gas-phase dissociative ionization e⁻ + AlMe2(SH) → AlMe(SH)⁺ + CH3 + 2 e⁻ / ωB97M-V//ωB97X-D3(BJ) (remark: not checked against measurements) / thermodynamic threshold energy at 0 K 10.16 eV
neutral loss of C₂H₄ on electron ionization of gaseous Mo(C₂H₄)(CO)₃ (products: Mo(CO)₃⁺ + C₂H₄ + 2 e⁻) / B2GP-PLYP-D3(BJ)//ωB97X-D3(BJ) (remark: not checked against measurements) / thermodynamic threshold energy at 0 K 9.60 eV
gas-phase dissociative ionization e⁻ + Mo(NtBu)H2 → MoH2 + NtBu⁺ (rearranged) + 2 e⁻ / PBE0-D3(BJ)//ωB97X-D3(BJ) (remark: not checked against measurements) / thermodynamic threshold energy at 0 K 10.19 eV
the gas-phase dissociative ionization e⁻ + Sb(NH2) → Sb⁺ + NH2 + 2 e⁻ / r2SCAN-D4//ωB97X-D3(BJ) (remark: not checked against measurements; a ground state's spin is unsure; an atom's spin-orbit lowering may be too small) / thermodynamic threshold energy at 0 K 11.17 eV
dissociative electron ionization of gaseous Fe(allyl) to Fe⁺, an allyl radical and 2 electrons / CCSD(T)//ωB97X-D3(BJ) (remark: not checked against measurements; a ground state's spin is unsure) / thermodynamic threshold energy at 0 K 9.20 eV
gas-phase dissociative ionization e⁻ + AlMe(OMe)2 → Al(OMe)2⁺ + CH3 + 2 e⁻ / CCSD(T)//ωB97X-D3(BJ) (remark: not checked against measurements) / thermodynamic threshold energy at 0 K 10.40 eV
V(CF₃)Cl₂⁺ (rearranged) + Cl + 2e⁻ channel in the electron ionization of gas-phase V(CF₃)Cl₃ / r2SCAN-D4//ωB97X-D3(BJ) (remark: not checked against measurements) / thermodynamic threshold energy at 0 K 11.21 eV
gas-phase dissociative electron attachment e⁻ + HfF2(NMe2)2 → HfF2(NMe2)⁻ + NMe2 / B2GP-PLYP-D3(BJ)//ωB97X-D3(BJ) (remark: not checked against measurements) / thermodynamic threshold energy at 0 K 3.36 eV
the gas-phase dissociative electron attachment e⁻ + GaCl2(OSiMe3) → GaCl2 + OSiMe3⁻ / r2SCAN-D4//ωB97X-D3(BJ) (remark: not checked against measurements) / thermodynamic threshold energy at 0 K 1.44 eV
gas-phase dissociative electron attachment e⁻ + SrMe2 → SrMe⁻ + CH3 / r2SCAN-D4//ωB97X-D3(BJ) (remark: not checked against measurements) / thermodynamic threshold energy at 0 K 1.05 eV
the gas-phase dissociative ionization e⁻ + RhCp(CO)(PH3) → Rh(CO)(PH3) + Cp⁺ + 2 e⁻ / r2SCAN-D4//ωB97X-D3(BJ) (remark: not checked against measurements) / thermodynamic threshold energy at 0 K 11.86 eV
electron attachment to an isolated Al(SiH₃)Cl₂ molecule with dissociation into neutral AlCl₂ and the SiH₃⁻ anion / CCSD(T)//ωB97X-D3(BJ) (remark: not checked against measurements) / thermodynamic threshold energy at 0 K 1.66 eV
gas-phase dissociative ionization e⁻ + Mo(CO)5(PMe3) → Mo(CO)4(PMe3) + CO⁺ + 2 e⁻ / B2GP-PLYP-D3(BJ)//ωB97X-D3(BJ) (remark: not checked against measurements) / thermodynamic threshold energy at 0 K 15.84 eV
gas-phase dissociative electron attachment e⁻ + Co(allyl)(CO) → Co(CO) + allyl⁻ / r2SCAN-D4//ωB97X-D3(BJ) (remark: not checked against measurements) / thermodynamic threshold energy at 0 K 2.36 eV
the gas-phase dissociative ionization e⁻ + SiMe2(OMe) → SiMe2 + OCH3⁺ (rearranged) + 2 e⁻ / ωB97M-V//ωB97X-D3(BJ) (remark: not checked against measurements) / thermodynamic threshold energy at 0 K 10.76 eV
the gas-phase dissociative electron attachment e⁻ + SiH3(CH2tBu) → SiH2(CH2tBu) + H⁻ / CCSD(T)//ωB97X-D3(BJ) (remark: not checked against measurements) / thermodynamic threshold energy at 0 K 3.19 eV
gas-phase dissociative electron attachment e⁻ + InMe2(AsH3) → InMe(AsH3)⁻ + CH3 / r2SCAN-D4//ωB97X-D3(BJ) (remark: not checked against measurements) / thermodynamic threshold energy at 0 K 0.79 eV
the gas-phase dissociative electron attachment e⁻ + Mo(EtCp)H2 → Mo(EtCp)H + H⁻ / B2GP-PLYP-D3(BJ)//ωB97X-D3(BJ) (remark: not checked against measurements; a ground state's spin is unsure) / thermodynamic threshold energy at 0 K 2.16 eV
the gas-phase ion-pair formation e⁻ + BCl2 → BCl⁺ + Cl⁻ + e⁻ / B2GP-PLYP-D3(BJ)//ωB97X-D3(BJ) (remark: not checked against measurements) / thermodynamic threshold energy at 0 K 9.75 eV
GeI₂⁻ formation by electron attachment to gas-phase GeI₃ with loss of a neutral iodine atom / r2SCAN-D4//ωB97X-D3(BJ) (remark: not checked against measurements) / thermodynamic threshold energy at 0 K -0.70 eV
the gas-phase ion-pair formation e⁻ + Ru(CO)4 → Ru(CO)3⁻ + CO⁺ + e⁻ / CCSD(T)//ωB97X-D3(BJ) (remark: not checked against measurements) / thermodynamic threshold energy at 0 K 13.88 eV
electron-induced dipolar dissociation of gaseous AlH₂(OH) into H⁻ and AlH(OH)⁺ / ωB97M-V//ωB97X-D3(BJ) (remark: not checked against measurements) / thermodynamic threshold energy at 0 K 9.82 eV
gas-phase dissociative ionization e⁻ + BH2(NHtBu) → BH(NHtBu) + H⁺ + 2 e⁻ / r2SCAN-D4//ωB97X-D3(BJ) (remark: not checked against measurements) / thermodynamic threshold energy at 0 K 17.85 eV
gas-phase dissociative ionization e⁻ + GeCpCl3 → GeCpCl2⁺ + Cl + 2 e⁻ / PBE0-D3(BJ)//ωB97X-D3(BJ) (remark: not checked against measurements) / thermodynamic threshold energy at 0 K 10.91 eV